First-principles data

With OFR2, we obtain for Ni4O4STe3 (I4mm) (remark: doubtful: it includes the strain energy of another functional's geometry) a mixing energy relative to NiTeO and NiSO in the P4/nmm structure of -14.00 meV atom⁻¹.